2H-silver gallium oxide
functional: r²SCAN + spin-orbit coupling
remark: The undoped crystal's own electrons and holes change the coefficient by 10 μV/K or more up to 10¹⁸ per cm³ at 900 K, and the second set's often at heavier doping and lower temperature too. Those values hang on the gap, and on giving electrons and holes the same relaxation time. r2SCAN usually makes a gap too narrow. HSE06 gives these bands a gap of 2.05 eV
thermoelectric power of the undoped crystal at 900 K with density-of-states scattering: -592 μV K⁻¹